Calculated properties

We ran PBEsol on orthorhombic NiCu3Al4 (Pmmm) (uniaxial ε_[100] = +3.6%, ε_⊥ = 0) (remark: doubtful: the k-mesh, or the interpolation on it, may be too coarse) and found that its N(E) within ~0.2 eV of E_F is 0.231 states/eV per atom.

We ran PBE on hexagonal YPdAl (P-62m) and found that its N(E) within ~0.2 eV of E_F is 0.682 states/eV per atom.

When delta2-MoN is calculated with LAK, the N(E) within ~0.2 eV of E_F is 0.462 states/eV per atom and the Fermi velocity averaged over the Fermi surface is 7.157 10⁵ m/s.

We ran PBEsol on orthorhombic PdPtSn8 (C222) and found that its N(E) within ~0.2 eV of E_F is 0.362 states/eV per atom.

We ran PBEsol on orthorhombic Re3Co3Pt2 (Amm2) (remark: doubtful) and found that its N(E) within ~0.2 eV of E_F is 0.896 states/eV per atom.

When orthorhombic ordered Ta0.5Nb0.5HfGe2 (Pmmm) (+2.4% (001) biaxial strain) is calculated with PBEsol, the N(E) within ~0.2 eV of E_F is 0.512 states/eV per atom, the elastic strain energy is 10.28 meV per atom and the mean in-plane stress (negative in compression) is 4.107 GPa.

We ran r²SCAN+rVV10 on trigonal VMoS3Se (P3m1) and found that its N(E) within ~0.2 eV of E_F is 0.092 states/eV per atom, its spin polarisation near the Fermi level is -47.88 % and its largest local spin magnetic moment μ_spin is 0.989 Bohr magnetons.

We ran LDA on hexagonal WN (P63mc) (+3% (0001) biaxial strain) and found that its N(E) within ~0.2 eV of E_F is 0.703 states/eV per atom and its Fermi velocity averaged over the Fermi surface is 3.711 10⁵ m/s.